P4/mmm NbRu(101) on P3121 Te(10-10) by r²SCAN+rVV10 with HSE06 band edges (remark: this method failed a lab check: a barrier's change between two metals on one substrate) => Schottky barrier to the conduction band 0.425 eV, Schottky barrier to the valence band -0.0135 eV
P6422 TaSi2(10-10) on P21/m Bi2In4S9(001) by r²SCAN+rVV10 with HSE06 band edges (remark: this method failed a lab check: a barrier's change between two metals on one substrate) => Schottky barrier to the conduction band 0.575 eV, Schottky barrier to the valence band 1.73 eV